DFT results

compound; space group; system; method; remark; result
elementary step Ni(CO)3* + * → Ni(CO)2* + CO* on Ni(111); -; -; harmonic transition-state theory on RPBE//rev-vdW-DF2; no saddle was found on the path; "decadic logarithm of the forward rate coefficient in s⁻¹ at 200 °C 13.0; decadic logarithm of the forward rate coefficient in s⁻¹ at 300 °C 13.1; decadic logarithm of the forward rate coefficient in s⁻¹ at 400 °C 13.1"
β-Ga2O3; C2/m; Al on Ga's site next to Ca on Ga's site, charge 0, spin 1/2, on the Ga site with 6 O at a mean 2.00 Å and the Ga site with 6 O at a mean 2.00 Å, about C1 symmetry, nucleus: Ca with 6 O at 2.14 to 2.32 Å, part of the defect, 2.32 Å from the atom with the most spin; HSE06 hybrid DFT; -; "eQV_zz/h for ⁴³Ca -4.33 MHz; quadrupole asymmetry parameter 0.36; integrated spin magnetization in the atom's Voronoi volume -0.002 electrons; integrated s spin density inside the atomic PAW sphere -0.001 electrons; d-projected spin magnetization within the atom's PAW sphere -0.002 electrons"
amorphous HfO2/amorphous InGa3Zn2O8 heterostructure; -; "Hf atom (bonded to 8 O at 2.00 to 2.60 Å; 3.4 Å from the defect's centre; 3.0 Å into the amorphous HfO2 from the interface) at an O vacancy with added N (charge +5; 0.3 Å into the amorphous HfO2 from the interface) in a stack"; r2SCAN ΔSCF on HSE06 geometries; "atoms' shifts narrowly missed their lab check; one small model of the interface; includes a wider rearrangement of the stack; atoms move off their sites; the frozen core made Hf's shifts 21% too large in test molecules"; Hf 4f core-level shift relative to the same atom in the defect-free structure 0.61 eV
alpha-quartz SiO2; P3_221; B interstitial defect, net spin 1 μB at charge +2 and 0 μB at charge +1, in a metastable form at charge +1; HISS + one-dimensional multiphonon theory with HSE06 coupling; "one charge is never the lowest (negative U); one vibration describes it poorly; other routes probably dominate; depends on where the coupling is taken; such values missed their lab check badly, and real capture can be far faster"; direct multiphonon electron capture cross-section at 300 K, charge state +2 1.5e-18 cm²